Calculated properties

Formula  Space group  Case  Functional  Remark  Result
NaMg$_2$AlS$_4$  I$\bar{4}$2m  -  DFT (PBEsol)  -  mean electron effective mass 0.27 m_e
Ba2LaRuO6 (barium lanthanum ruthenium oxide)  R-3  Cl-on-O substitution, 1 in 18  r²SCAN+D3(BJ)  not the ground state; doubtful: it includes the strain energy of another functional's geometry  substitution energy 1.36 eV
Ga4PAs2Sb  P-42m  neutral O interstitial, 32-atom cell  HSE06 hybrid DFT  -  calculated widest gap near the Fermi level 1.005 eV; calculated gap between filled and empty levels 1.005 eV
Rb$_2$CdSnTe$_4$ (100)  I$\bar{4}$2m  4.4 Å film  HSE06 hybrid DFT  -  mean distance to the nearest neighbour 3.024 Å; distance between the film's outermost nuclei 2.852 Å; shortest distance between two atoms 2.770 Å
Cs2La2Bi2S  I4/mmm  -  r2SCAN meta-GGA  -  volume 44.2 Å³/atom
Zr7TiCo2Ag6  I4mm  -  MACE-MPA-0 (machine-learned potential)  -  bulk modulus 105 GPa
InAl$_5$P$_2$As$_4$  Pm  Cd substituting for In (CdIn), 1 in 4  r2SCAN meta-GGA  doubtful: the moment doesn't fit the electron count, so bands are partly filled on this k-mesh  net spin moment of the cell 0.750 μB; largest spin moment on one atom 0.103 μB
Sc3Zn7Ga2  C2/m  (100) surface, 4.2 Å film  r2SCAN meta-GGA  -  mean distance to the nearest neighbour 2.550 Å; distance between the film's outermost nuclei 2.760 Å; shortest distance between two atoms 2.400 Å
Cs2TlH3F6  C2/m  -  WC  -  highest zone-centre vibration of the computed cell 1784 cm⁻¹; energy of mixing from CsHF2 and TlHF2 in the R-3m structure -0.162 meV/atom
theta-MnN  -  vanadium substituting for Mn, 1 in 16  HISS  doubtful  net spin moment of the cell 2.194 μB
In8TeS2Se5  -  neutral Se-on-S antisite (site 2 of 2) in a sheet, 32-atom cell  r2SCAN meta-GGA  -  height between the outermost atoms 5.642 Å; mean outward shift of the defect site's first shell of neighbours 0.026 Å; largest shift of a host atom 0.045 Å
Mg$_2$CdTe$_3$  Cc  -  HSE06 hybrid DFT  -  calculated smallest direct gap 2.646 eV
ScIn$_2$Al$_2$N$_5$  Imm2  -  HSE06 hybrid DFT  -  calculated widest gap near the Fermi level 2.762 eV; calculated gap between filled and empty levels 2.762 eV
ZrAsS  C2/m  -  HISS  -  density of states within about 0.4 eV of the Fermi level 0.114 states/eV per atom
LiSrBi  P4/nmm  -  PET-OMAD-S (machine-learned potential)  -  lowest optical phonon at the zone centre (negative if imaginary) 55.38 cm⁻¹
RbLiCl$_2$  P4/nmm  -  HSE12s  -  calculated band gap 6.21 eV